Simulation summary

Task: estimate the transition-state theory on optB88-vdW//r2SCAN+rVV10 (no better than guessing on published processes) result for the initial uptake of (1-ethyl-1,4-cyclohexadiene)(ethylbenzene)ruthenium after the inhibitor (dimethylamino)trimethylsilane (100 Pa; a layer with a one-molecule gap in each cell wherever it stays, which leaves SiOCH with none) on bare Ru(0001) versus methylated amorphous SiO2 (a model of SiOCH), with 2.8 Si-CH3 and 1.4 OH per nm² (precursor pressure at the surface 10 Pa) (remark: r2SCAN+rVV10 missed its lab check on sticking probabilities; first steps on ideal surfaces, not a film's selectivity; one patch of a glass that a learned potential made; the limits are for a further step that takes 1 s or no time; the slab may have a lower form; this approach missed its lab check on selectivity; uptake on Ru(0001) may be too high; uptake on SiOCH may be too low).
Answer: lower limit of log10 of the uptake rate on Ru(0001) over that on SiOCH (150 °C) 8.7, lower limit of log10 of the uptake rate on Ru(0001) over that on SiOCH (250 °C) 7.1, lower limit of log10 of the uptake rate on Ru(0001) over that on SiOCH (350 °C) 4.0, upper limit of log10 of the uptake rate on Ru(0001) over that on SiOCH (150 °C) 10.7, upper limit of log10 of the uptake rate on Ru(0001) over that on SiOCH (250 °C) 12.4 and upper limit of log10 of the uptake rate on Ru(0001) over that on SiOCH (350 °C) 12.8

Q: What does transition-state theory on HSE06-D3(BJ)//r2SCAN+rVV10 give for tetrakis(dimethylamido)hafnium adsorbed on a full inhibitor layer of methanethiol (bound by MeSH + OH* → CH3S* + H2O; 3.3 per nm²) on OH-terminated amorphous HfO2 (6.7 OH nm⁻²) (in-plane cell area 1.19 nm²) (remark: not checked against measurements; one patch of a glass that a learned potential made; with estimated vibrations)?
A: The log10 of the rate constant of molecular desorption in s⁻¹ (150 °C) is 11.7.

Task: estimate the HSE06 (relaxed in HSE06) + transition-state theory with r2SCAN prefactors result for hydrogen interstitial defect in amorphous In-Ga-Zn oxide of metal composition In:Ga:Zn = 3:1:1 (168-atom model no. 1) (remark: a learned potential made the glass; the activation energy is too high, to judge by measurements).
Answer: activation energy of the defect's diffusivity (charge +1, 100 to 400 °C) 1.24 eV and log10 of the diffusivity's Arrhenius prefactor in cm²/s (charge +1, 100 to 400 °C) -1.4

Task: estimate the ωB97M-V//ωB97X-D3(BJ) result for the gas-phase dissociative ionization e⁻ + Al(vinyl)3 → Al(vinyl)2⁺ + C2H3 + 2 e⁻ (remark: not checked against measurements).
Answer: thermochemical threshold energy at 0 K 10.15 eV

Q: What does r2SCAN+rVV10 give for the reaction SiH2Cl2(g) → SiHCl2* + H* (dissociative adsorption; SiHCl2 goes to the C atom and H to the Si atom) at an atom of a step's edge and a top atom bonded to it (bare C and bare Si) on otherwise hydrogen-terminated 4H-SiC(0001) surface with steps one bilayer high (in-plane supercell area 2.62 nm²) (remark: this method missed its lab check on barriers)?
A: The activation barrier (from the adsorbed state) is 0.30 eV, the transition-state energy (relative to the separated reactants) is -0.35 eV, the reverse barrier is 2.29 eV and the overall barrier (largest rise from any state to a later one) is 0.30 eV.

Q: What does r2SCAN give for Se diffusion along the Σ5 (310)[001] symmetric tilt grain boundary in fcc Ag (remark: this method missed its lab check)?
A: The migration barrier of the pair of substitutional Se and a vacancy on Ag sites (along [001]) is 0.45 eV, the migration barrier of the pair of substitutional Se and a vacancy on Ag sites (along [1-30]) is 0.74 eV and the migration barrier of the Se interstitial or interstitialcy (along [1-30]) is 0.59 eV.

Q: What does harmonic transition-state theory on rev-vdW-DF2 give for the reaction C2H2* → 2 CH* on Si-terminated C54-TiSi2(111) (remark: this method missed its lab check on barriers)?
A: The log10 of the forward rate constant in s⁻¹ (200 °C) is 1.1, the log10 of the forward rate constant in s⁻¹ (300 °C) is 3.2, the log10 of the forward rate constant in s⁻¹ (400 °C) is 4.7, the log10 of the backward rate constant in s⁻¹ (300 °C, per site at unit coverages) is 3.7 and the log10 of the reaction probability per collision from the gas (300 °C) is 0.0.

Q: What does ωB97X-D3(BJ) give for the conversion of CuI(g) and SiH3(g) into Cu(g) and SiH3I(g) via abstraction?
A: The activation entropy at 298 K and 1 bar (from separated reactants, doublet path) is -135.0 J/(mol K) and the zero-point contribution to the activation enthalpy (from separated reactants, doublet path) is 7.8 kJ/mol.